{"formula": "ZnHgSSe", "sg": "P3m1", "xc": "PET-MAD-S 1.6 (machine-learned potential)", "elastic modulus C44 [GPa]": 17.01, "Poisson's ratio (Voigt–Reuss–Hill average)": 0.342, "aggregate compressional wave velocity V_P [km s⁻¹]": 3.618, "v_t (polycrystal) [km s⁻¹]": 1.774, "θ_D from the mean sound velocity [K]": 204.5}
{"formula": "cubic InAgCs2Br6", "xc": "DFT-PBE", "elastic modulus C44 [GPa]": 8.42, "Poisson's ratio (Voigt–Reuss–Hill average)": 0.415}
{"formula": "Ce2BeAs2Te", "sg": "P-6m2", "xc": "DFT-HSE06", "magnetization M [μB per atom]": 0.33}
{"formula": "PdCoSi2", "sg": "P21", "case": "ε_biax = +0.8% in the (001) plane", "xc": "DFT-PBE", "DOS within ~0.2 eV of E_F [states/eV per atom]": 0.443, "strain energy [meV/atom]": 0.966, "average in-plane stress (σ_xx + σ_yy)/2 (tensile > 0) [GPa]": 1.508}